Computed values

HISS run on Ru5CoAl6 (P4/mmm, no. 123), neutral Ru vacancy (V_{Ru}) (site 1 of 3), 24-atom cell finished: density of states within about 0.4 eV of the Fermi level = 0.419 states/eV per atom